HfO2 on Si(001), Si atom (bonded to 1 O at 1.74 Å and 2 Si at 2.42 to 2.43 Å; 0.0 Å from the defect's centre; 0.1 Å into the Si from the interface) at a Si dangling bond (backed by two Si and one O) (charge -1; 0.1 Å into the Si from the interface) in a stack / PBEsol ΔSCF on HSE06 geometries (remark: atoms' shifts narrowly missed their lab check; one small model of the interface; the frozen core made Si's shifts 12% too large in test molecules) / change in the same atom's Si 2p binding energy on introducing the defect -1.23 eV / initial-state part of the defect-induced Si 2p BE shift (same atom, with vs. without the defect) -0.91 eV / final-state contribution to the Si 2p core-level shift relative to the same atom without the defect -0.32 eV